TaVMoOs in #216 by r2SCAN -> V/N 15.1 Å3/atom
Tm₅Si₃C in #193 by r2SCAN -> V/N 20.8 Å3/atom